- wurtzite aluminium nitride in P63mc, Mo substitutional on Al, charge state +1, 2 unpaired electrons: r2SCAN + T-matrix (remark: not checked against measurements; the defect's scattering is probably a little low; a weak resonance can come from the cell's size; leaves out scattering by the defect's spin or reorientation) resonant phonon-scattering frequency 3.1 THz
- alpha-aluminum(III) oxide, In substitutional on Al, uncharged: HSE06 (partly with r2SCAN force constants) + T-matrix (remark: not checked against measurements) resonant phonon-scattering frequency 4.2 THz